DFT results

At the r2SCAN+SOC level, MgCd2AsClI2 [Pm] shows an enthalpy of formation of -0.91 eV per atom.
At the SevenNet-0 (machine-learned potential) level, Cu2 S4 Si1 Sr1 [I-42m, #121] (remark: without LO-TO splitting) shows a highest optical phonon frequency at Γ of 466 cm^-1.
At the G0W0+BSE level, Br1 H4 I1 Li2 O2 [Pmm2, #25] (under uniaxial strain of -1% in the [001] direction) shows a refractive index at λ = 589 nm from the Bethe–Salpeter equation of 1.814.
According to GGA-PBEsol, Ni1 O6 V2 [C2/m, #12] has a Hill shear modulus of 25.84 GPa, a modulus of elasticity (Hill average) of 68.37 GPa, a max. atomic spin moment ms of 1.461 μ_B, a ν (Hill average) of 0.323, a speed of sound (longitudinal, polycrystalline) of 5.062 km s⁻¹ and a shear sound speed (polycrystalline) of 2.588 km s⁻¹.
At the HSE level, Ru2NiAl3 [P-3m1] (+1.5% biaxial strain in the (0001) plane) shows a cell volume per atom of 12.9 Å^3/atom.
According to r²SCAN, Cu1 Ni1 Ru1 Ta1 [Pmmm, #47] (biaxial ε∥ = -2.4%, (001) plane) (remark: without LO-TO splitting) has a highest optical phonon frequency at Γ of 263 cm^-1.
At the PET-OMAD-S (machine-learned potential) level, Al2 Ca1 P2 [R-3m, #166] shows a lowest zone-center optical phonon frequency (negative if imaginary) of 119.5 cm^-1, a direction-averaged lattice contribution to the thermal conductivity at 300 K of 15.88 W/m-K, a basal-plane (⊥ c) lattice thermal conductivity at T = 300 K of 17.00 W/m-K, a lattice contribution to the c-axis thermal conductivity at 300 K of 13.64 W/m-K and a lattice thermal conductivity (κxx + κyy + κzz)/3 at 300 K with one isotope per element of 16.10 W/m-K.
At the GAM level, C1 Cd1 N2 [I-42d, #122] (same cell size and shape as ZnCN2) (remark: doubtful: a control may not isolate what it is meant to, or may not be quite as described) shows a ⟨ε∞⟩ of 3.992.
At the rSCAN level, Mo1 Pd4 [R-3m, #166] (biaxial ε∥ = +0.75%, (0001) plane) shows an electronic density of states near the Fermi level (within about 0.2 eV) of 1.273 states/eV per atom.
At the HSE level, O4 Sc1 Y1 [Cm, #8] (+2% biaxial strain in (010), no Poisson relaxation) shows a calculated Eg of 5.35 eV.
According to optB86b-vdW, Ag1 Te1 Tl1 [Pnma, #62] has a calculated minimum vertical band gap of 0.654 eV.
According to PET-OMat-S (machine-learned potential), Cs1 Se1 Tl1 [C2/m, #12] has a cell volume per atom of 43.8 Å^3/atom.